{"formula": "methylated amorphous SiO2 (a model of SiOCH), with 2.8 Si-CH3 and 1.4 OH per nm²", "case": "reaction O-H* + Ru(EtCp)(dmpd) → O-Ru(EtCp)* + Hdmpd (Ru(EtCp)(dmpd) = (2,4-dimethylpentadienyl)(ethylcyclopentadienyl)ruthenium) at a full inhibitor layer of butylphosphonic acid (bound by BuPO3H2 + OH* → PC4H10O3* + H2O; 0.7 per nm²), 1.45 nm² cell, gas at 10 Pa", "xc": "transition-state theory on rev-vdW-DF2//r²SCAN+rVV10", "remark": "not checked against measurements; from a constrained structure, not a true saddle; one patch of a glass that a learned potential made; the slab may have a lower form; the top may be a constrained point on the way into the layer; with estimated vibrations", "log10 of the net rate per site in s⁻¹ at 150 °C, ignoring competing reactions": -18.4, "log10 of the net rate per site in s⁻¹ at 250 °C, ignoring competing reactions": -15.2, "log10 of the net rate per site in s⁻¹ at 350 °C, ignoring competing reactions": -12.9}
{"formula": "amorphous Si3N4 with 4.3×10¹⁴ cm⁻² NH2 and 4.3×10¹⁴ cm⁻² NH", "case": "reaction N-H* + Ru(tmm)(CO)3 → N-Ru(CO)3(tmm·H)* (Ru(tmm)(CO)3 = tricarbonyl(trimethylenemethane)ruthenium) at a full inhibitor layer of acetic acid (bound by AcOH + NH2* → C2H3O2* + NH3; 4.3 per nm²), less one molecule per cell,, 1.16 nm² cell, gas at 10 Pa", "xc": "transition-state theory on ωB97M-V//r²SCAN+rVV10", "remark": "not checked against measurements; from a constrained structure, not a true saddle; its edge-sharing tetrahedra may be unusually reactive; one patch of a glass that a learned potential made; the product can fall back, so it assumes a further step that takes 1 s; the slab has a lower form; the true top may be higher; with estimated vibrations", "log10 of the net rate per site in s⁻¹ at 150 °C, ignoring competing reactions": -17.2, "log10 of the net rate per site in s⁻¹ at 250 °C, ignoring competing reactions": -16.5, "log10 of the net rate per site in s⁻¹ at 350 °C, ignoring competing reactions": -16.0}